crystal; symmetry; case; theory; remark; result
Pd2Al3; P-3m1; free-standing 0.21 nm thick (11-20) film, 1 atomic layer; DFT (r2SCAN); -; DOS at E_F 0.621 states/(eV atom)
NiAl; Pm-3m; randomly placed Ar atoms on Al sites, 2.8 per 100 lattice sites, or 6% of the Al sites; LDA on PBEsol geometries; many defects may have changed form on relaxing; DOS at E_F 0.41 states/(eV atom)
Ru; P63/mmc; random substitution of ruthenium by indium, 3.1 per 100 lattice sites; DFT-PBEsol; -; DOS at E_F 0.82 states/(eV atom)
RuAl; Pm-3m; random substitution of ruthenium by magnesium, 2.8 per 100 lattice sites, or 6% of the Ru sites; r2SCAN on PBEsol geometries; -; DOS at E_F 0.70 states/(eV atom)
Cu; Fm-3m; random substitution of copper by molybdenum, 2.9 per 100 lattice sites, begun with parallel moments; DFT-PBEsol; relaxed without spin; DOS at E_F 0.36 states/(eV atom)
PtSi; Pnma; freestanding 1.68 nm (100) film, 24 atomic layers, both faces Si-terminated and cut 0.96 Å above the next Pt layer; PBEsol on rescaled r2SCAN geometries; -; DOS at E_F 0.253 states/(eV atom)
TaN; P-6m2; freestanding 3.03 nm (0001) film, 21 atomic layers, both faces Ta-terminated; RPBE on rescaled r2SCAN geometries; functionals differ widely on its moments; DOS at E_F 0.180 states/(eV atom)
amorphous Ru72Al18N10; -; melt-quenched; r2SCAN on PBEsol geometries; a learned potential made the glass; density of states at the Fermi energy N(E_F) 0.79 states/(eV atom)